Computed values

1. cobalt in Fm-3m, cubic, free-standing (110) nanofilm (thickness 0.49 nm), 4 atomic layers: PBEsol (remark: not checked against measurements) excess energy over the bulk crystal (0 K) 0.758 eV/atom, excess energy per nominal surface area (0 K) 2.87 J/m²
2. w-Al0.75Sc0.25N:(Zn,O) with Zn substituting 8.33% of cations and O substituting 8.33% of anions, stress-free, one quasi-random Al32Sc12Zn4N44O4 cell, uniform polarization reversal through the layered hexagonal structure: r2SCAN+rVV10 (remark: not checked against measurements) switching barrier 134.4 meV per formula unit, energy of the reversed state relative to the start, with the dopants left in place 24.8 meV per formula unit
3. bare MgO (100) substrate, surface Mg atom (bonded to 5 O, and to Cl of the adsorbate; 0.1 Å above the adsorbate-free surface's top heavy atom; one of 4 alike) beside intact adsorbed SiCl4, coverage 0.71 per nm²: r2SCAN ΔSCF on r2SCAN+rVV10 geometries (remark: its lab check passed, but had no case like this; a bond of the surface opens) core-level Mg 2p3/2 binding-energy shift (relative to the substrate's own line) 0.88 eV, initial-state part of the Mg 2p3/2 shift (relative to the substrate's own line) 0.71 eV, final-state (screening) part of the Mg 2p3/2 shift (relative to the substrate's own line) 0.17 eV
4. hydrogenated amorphous silicon carbide (SiC:H) with 42% H (modelled as Si40C44H60), reaction Si-Si + H2 → Si-H + H-Si of one molecule with one Si-Si bond, at one 2.41 Å bond picked as typical, with the attacked Si bonded to 3 C and 1 Si, and the leaving Si to 3 C and 1 Si at angles of 100°, 104° and 118° to the bond: PBE0-D3(BJ) on r2SCAN+rVV10 geometries (remark: barely checked against measurements; the glass is a bond-switching model; other bonds change too; probably about 0.2 eV too low, to judge by coupled cluster on molecules; the highest of 4 saddles; the molecule is no longer intact at the start; the search may have missed a lower form) activation barrier (from the molecule's lowest state beside the bond) 2.39 eV
5. hydroxylated α-cristobalite SiO2(101) with 4.9 single silanols per nm², reaction O-MoOCl3* + H2O + H2O → O-MoOCl2(OH)* + HCl + H2O (co-reactant's ligand exchange; following O-H* + MoOCl4 → O-MoOCl3* + HCl; the grafted Mo is bonded to one O of the surface), 1.63 nm² cell: r2SCAN+rVV10 (remark: this method missed its lab check on barriers; a lower path may exist; no saddle was found) activation barrier (from the adsorbed state) 1.82 eV
6. gaseous MgF(OH)⁺, doublet, cation of: fluoro(hydroxo)magnesium: ωB97X-D3(BJ) Mg-F distance 1.715 Å, Mg-O distance 2.047 Å, F-Mg-O angle 176 degrees
7. amorphous Al2O3 with a surface OH density of 7.2 nm⁻², Cl atom (bonded to Si; Cl-Si 2.08 Å) of intact adsorbed SiMeCl3, coverage 0.90 per nm²: r2SCAN ΔSCF on r2SCAN+rVV10 geometries (remark: not checked against measurements; one small patch, and a learned potential made the glass; the surface is metastable, as it has a lower form; at best metastable, as a reacted form is lower; a bond of the surface opens) core-level Cl 2p3/2 binding-energy shift (relative to Cl bonded to Si in gaseous SiMeCl3) -1.73 eV, initial-state part of the Cl 2p3/2 shift (relative to Cl bonded to Si in gaseous SiMeCl3) -0.69 eV, final-state (screening) part of the Cl 2p3/2 shift (relative to Cl bonded to Si in gaseous SiMeCl3) -1.04 eV
8. a-InGaZnO (In:Ga:Zn = 1:1:4), In atom (bonded to 5 O and 1 H; to 6 O without the defect; 1.93 Å from the defect) at an O vacancy holding one H (charge +1; as H on metal; the missing O was bonded to 1 In and 2 Zn; nearest metals Zn at 1.8 Å, In at 2.0 Å, Zn at 3.0 Å, Zn at 3.1 Å and Ga at 3.1 Å): LAK on r2SCAN geometries (remark: such values missed their lab check, which had only other elements; a learned potential made the glass) quadrupole coupling C_Q of ¹¹⁵In 78 MHz
9. N at the coincidence interface of Ir(111) with two sheets of graphene, one solute atom per 0.83 nm², matched at 13:16 surface cells, rotated by 13.9°, graphene strained by -0.5% and -0.5%: r2SCAN+rVV10 (remark: the same calculation in r2SCAN missed its lab check; an idealized interface, with no sites tried inside the graphene) Rice-Wang change in the work of separation per solute atom (negative if embrittling) (solute on the graphene fracture surface) 4.62 eV, change in the work of separation per area (solute on the graphene fracture surface) 0.89 J/m²
10. In_i in a-SiN:H ([H] = 20 at.%), mean over cells' lowest sites: PBEsol on r2SCAN geometries (remark: not checked against measurements; the glass is a bond-switching model; the guest binds to a flaw of the glass in some cells) transition level above valence band (+3/+1) 0.14 eV, transition level above valence band (+1/0) 2.46 eV
11. adlayer of TiCp on N/Ti-terminated TiN(100), 1.07 nm² cell: rev-vdW-DF2 work function (0.9 per nm²) 3.54 eV, mean Bader charge per adsorbate (0.9 per nm²) 0.44 e, work function (2.8 per nm²) 3.56 eV, work function (3.7 per nm²) 3.44 eV, mean Bader charge per adsorbate (3.7 per nm²) 0.29 e, work function (4.7 per nm²) 3.68 eV
12. gas-phase electron-impact dissociative ionization e + AsOBr → AsO⁺ + Br + 2e: CCSD(T)//ωB97X-D3(BJ) (remark: not checked against measurements) thermochemical threshold energy at 0 K 11.05 eV
13. the gas-phase ion-pair formation e⁻ + dmap → (CH3)2NCH2C(O)CH3⁺ + H⁻ + e⁻, parent molecule: 1-dimethylamino-2-propoxyl radical: ωB97M-V//ωB97X-D3(BJ) (remark: not checked against measurements) thermochemical threshold energy at 0 K 7.47 eV
14. clean AlN(10-10), band of the free N-H stretch of weakly hydrogen-bonded NH2 bonded to Al and N (one mode per cell) at the reacting site after the step N2H4(g) → N2H3* + H* (at two bonded surface atoms (bare Al and bare N)), 1.2 nm² cell: PBEsol (remark: not checked against measurements; the product may have lower forms) infrared intensity (per cell, field normal to the surface) 9.0 km/mol
15. Σ59 (553)[1-10] symmetric tilt grain boundary in CsCl-type IrAl: PBEsol (remark: not checked against measurements) work of separation 3.62 J/m²
16. a-InGaZnO (In:Ga:Zn = 3:1:1), O atom (bonded to 2 In, 1 Ga and 1 Zn at 1.85 to 2.30 Å), defect-free, quenched sample 4: LAK on r2SCAN geometries (remark: such values missed their lab check; a learned potential made the glass) quadrupole coupling C_Q of ¹⁷O -3.05 MHz